Q: What does DFT-r2SCAN give for rhombohedral Zr<sub>3</sub>Ag<sub>3</sub>S<sub>8</sub> in R-3m?
A: The absorptive part of the interband relative permittivity at 0.5 eV is 8.4, the absorptive part of the interband relative permittivity at 0.75 eV is 2.5, the absorptive part of the interband relative permittivity at 1 eV is 2.7, the absorptive part of the interband relative permittivity at 1.25 eV is 3.5, the absorptive part of the interband relative permittivity at 1.5 eV is 3.4 and the absorptive part of the interband relative permittivity at 2 eV is 5.0.

Task: estimate the DFT-r2SCAN result for rhombohedral CuNiMn<sub>2</sub>Sb<sub>2</sub> in R3m.
Answer: absorptive part of the interband relative permittivity at 3 eV 18 and absorptive part of the interband relative permittivity at 5 eV 9.8